Calculated properties

PBE+D3(BJ) run on chalcopyrite ZnGeAs2 [I-42d], -1.5% biaxial strain in the (110) plane, other dimensions held finished: E_strained − E_unstrained = 5.182 meV atom⁻¹, half-trace of the in-plane stress tensor (compression negative) = -2.531 GPa
DFT-PBEsol run on hexagonal La2O3 (lanthanum oxide) [P6/mmm], under biaxial strain of +2% in the (0001) plane finished: E_strained − E_unstrained = 8.910 meV atom⁻¹, half-trace of the in-plane stress tensor (compression negative) = 3.303 GPa
MACE-MPA-0 (machine-learned potential) run on stishovite (silica), ε_[110] = -1.2%, uniaxial finished: E_strained − E_unstrained = 1.949 meV atom⁻¹, uniaxial stress (tension positive) = -6.506 GPa
DFT-PBE run on tetragonal yttrium oxychloride [P4/nmm], under biaxial strain of +4.5% in the (110) plane finished: E_strained − E_unstrained = 24.01 meV atom⁻¹, half-trace of the in-plane stress tensor (compression negative) = 4.503 GPa
PET-MAD-S 1.6 (machine-learned potential) run on orthorhombic WTi2VS8 [Cmm2], under biaxial strain of +1.2% in the (001) plane finished: E_strained − E_unstrained = 3.112 meV atom⁻¹, half-trace of the in-plane stress tensor (compression negative) = 2.172 GPa
DFT-PBE run on BaSrHf2O6 [Fm-3m], -1% biaxial strain in the (111) plane finished: E_strained − E_unstrained = 2.906 meV atom⁻¹, half-trace of the in-plane stress tensor (compression negative) = -3.060 GPa
PET-MAD-S 1.6 (machine-learned potential) run on monoclinic ordered Sn0.25Si0.25Ge0.5O2 [P2/m], applied [001]–[010] shear of +2.25% finished: E_strained − E_unstrained = 2.233 meV atom⁻¹, tangential stress = 3.313 GPa
EAM (force field) run on orthorhombic TaCoCu [Cmcm], applied [001]–[010] shear of +3% finished: E_strained − E_unstrained = 1.830 meV atom⁻¹, tangential stress = 1.471 GPa
GFN1-xTB (tight binding) run on cubic ordered BeSe0.75S0.25 [P-43m], under biaxial strain of -2% in the (111) plane finished: E_strained − E_unstrained = 10.10 meV atom⁻¹, half-trace of the in-plane stress tensor (compression negative) = -5.147 GPa
Stillinger-Weber (force field) run on trigonal ordered ZnS0.5Se0.5 [P3m1], biaxially strained by -4.5% in the (0001) plane, cell otherwise fixed finished: E_strained − E_unstrained = 67.26 meV atom⁻¹, half-trace of the in-plane stress tensor (compression negative) = -14.31 GPa
PET-MAD-S 1.6 (machine-learned potential) run on trigonal InBNSb [P3m1], under biaxial strain of +1.5% in the (11-20) plane finished: E_strained − E_unstrained = 4.535 meV atom⁻¹, half-trace of the in-plane stress tensor (compression negative) = 2.757 GPa
GFN1-xTB (tight binding) run on trigonal InGaAlP3 [P3m1], ε_[1-100] = -1.5%, uniaxial finished: E_strained − E_unstrained = 1.464 meV atom⁻¹, uniaxial stress (tension positive) = -1.361 GPa
DFT-PBEsol run on nitratine (sodium nitrate) [R-3c], applied [0001]–[11-20] shear of +0.75% finished: E_strained − E_unstrained = 0.054 meV atom⁻¹, tangential stress = 0.106 GPa
SevenNet-0+D3(BJ) (machine-learned potential) run on GeSi5N8 [Pm], -2.4% biaxial strain in the (001) plane finished: E_strained − E_unstrained = 16.73 meV atom⁻¹, half-trace of the in-plane stress tensor (compression negative) = -10.58 GPa
PET-OMat-S (machine-learned potential) run on monoclinic TiNiCo2Si2 [P21/c], applied [100]–[010] shear of +3.6% finished: E_strained − E_unstrained = 4.330 meV atom⁻¹, tangential stress = 3.173 GPa
rigid-ion Morse (force field) run on tetragonal ordered Ba0.5Ca0.5TiO3 [P4/mmm], +2.25% [100] uniaxial strain, lateral dimensions fixed finished: E_strained − E_unstrained = 4.385 meV atom⁻¹, uniaxial stress (tension positive) = 4.965 GPa
DFT-PBE run on PtBi2 [P31m], -1% biaxial strain in the (0001) plane (remark: doubtful) finished: E_strained − E_unstrained = 1.722 meV atom⁻¹
PET-MAD-S 1.6 (machine-learned potential) run on monoclinic Ru2CuAl6 [C2/m], applied [010]–[100] shear of +3% finished: E_strained − E_unstrained = 4.713 meV atom⁻¹, tangential stress = 3.681 GPa
GFN1-xTB (tight binding) run on monoclinic ordered In0.5Al0.125Ga0.375P0.75As0.25 [Pm], under biaxial strain of -1.6% in the (001) plane finished: E_strained − E_unstrained = 4.784 meV atom⁻¹, half-trace of the in-plane stress tensor (compression negative) = -2.016 GPa
SevenNet-l3i5 (machine-learned potential) run on FeB-type HfSi [Pnma], +1.5% shear strain between [001] and [010] finished: E_strained − E_unstrained = 0.729 meV atom⁻¹, tangential stress = 0.908 GPa
MACE-MPA-0 (machine-learned potential) run on rhombohedral Li2NbBiO6 [R3], under biaxial strain of +1.2% in the (0001) plane finished: E_strained − E_unstrained = 2.439 meV atom⁻¹, half-trace of the in-plane stress tensor (compression negative) = 2.562 GPa
DFT-PBE run on BaS [P63/mmc], +2.4% uniaxial strain along [1-100] finished: E_strained − E_unstrained = 2.920 meV atom⁻¹, uniaxial stress (tension positive) = 1.208 GPa
SCAN run on tetragonal hafnium oxide, under biaxial strain of -0.5% in the (001) plane finished: E_strained − E_unstrained = 1.362 meV atom⁻¹, half-trace of the in-plane stress tensor (compression negative) = -3.248 GPa
SevenNet-0 (machine-learned potential) run on monoclinic Zr5C2N3 [C2/m], ε_[100] = +0.75%, uniaxial finished: E_strained − E_unstrained = 0.690 meV atom⁻¹, uniaxial stress (tension positive) = 2.320 GPa